C22H20N6NiS4 (No. 2); r²SCAN+rVV10; C–H nearest-neighbor distance 1.08 Å; C–N nearest-neighbor distance 1.16 Å; C–C nearest-neighbor distance 1.37 Å; C–S nearest-neighbor distance 1.73 Å; Ni–S nearest-neighbor distance 2.15 Å
KNa2LiBr4 (Cmcm); r²SCAN+rVV10; Li–Br nearest-neighbor distance 2.46 Å; Na–Br nearest-neighbor distance 2.89 Å; K–Br nearest-neighbor distance 3.28 Å
AsBa2Bi3Pd4 (No. 115); r²SCAN+rVV10; Pd–As nearest-neighbor distance 2.69 Å; Pd–Bi nearest-neighbor distance 2.69 Å; Ba–Bi nearest-neighbor distance 3.57 Å
AgLa4Rh (No. 216); r2SCAN; La–Rh nearest-neighbor distance 2.91 Å; Ag–Ag nearest-neighbor distance 3.18 Å; La–Ag nearest-neighbor distance 3.42 Å
FeTaTe2 (No. 8); r²SCAN+rVV10; Fe–Ta nearest-neighbor distance 2.52 Å; Fe–Te nearest-neighbor distance 2.52 Å
rock-salt AgCl (Fm-3m); r2SCAN; Ag–Cl nearest-neighbor distance 2.77 Å
BiLaSn (No. 63); r²SCAN+rVV10; Sn–Sn nearest-neighbor distance 2.92 Å; Bi–Bi nearest-neighbor distance 3.22 Å; La–Sn nearest-neighbor distance 3.36 Å
BiGaS5Sr2 (No. 36); r²SCAN+rVV10; Ga–S nearest-neighbor distance 2.23 Å; Bi–S nearest-neighbor distance 2.60 Å; Sr–S nearest-neighbor distance 2.99 Å
B3Co10W (No. 225); r2SCAN; Co–B nearest-neighbor distance 2.06 Å; W–Co nearest-neighbor distance 2.37 Å
Ba2NbNpO6 (No. 12); r2SCAN; Nb–O nearest-neighbor distance 2.01 Å; Np–O nearest-neighbor distance 2.31 Å; Ba–O nearest-neighbor distance 2.76 Å
AgTi8Zn3 (No. 123); r2SCAN; Ti–Zn nearest-neighbor distance 2.74 Å; Ti–Ti nearest-neighbor distance 2.80 Å; Ti–Ag nearest-neighbor distance 2.90 Å
AuRb5Sb2 (No. 166); r²SCAN+rVV10; Au–Sb nearest-neighbor distance 2.65 Å; Rb–Sb nearest-neighbor distance 3.63 Å; Rb–Au nearest-neighbor distance 3.65 Å; Rb–Rb nearest-neighbor distance 3.83 Å